Al2PBi (I-42d) / HSE06 hybrid DFT / computed band gap Eg: 1.47 eV
(110) TiPd₂Zn₃ surface (P4mm), film thickness 9.0 Å / DFT-LDA / computed band gap Eg: 0.00 eV
Heusler ScPd₂Sn / optB88-vdW / computed band gap Eg: 0.00 eV; vs measured: band gap = 0 eV (BiF3 type, a metal, no gap)
(110) fluorite protactinium(IV) oxide surface, film thickness 9.5 Å / DFT (PBEsol) / computed band gap Eg: 0.00 eV
(010) Ba₆PN₂ surface (C2/m), film thickness 8.2 Å / TM / computed band gap Eg: 0.00 eV
TiHg, (101) surface slab, thickness ≈ 14 Å, Ag substituted for the outermost Hg / HSE12 / computed band gap Eg: 0.00 eV
(112̄0) Sc₄GaC₂Bi surface (P6̄m2), film thickness 5.0 Å / HISS / computed band gap Eg: 0.00 eV
HfCo₂P₂ (P3̄m1) / vdW-DF-cx / computed band gap Eg: 0.00 eV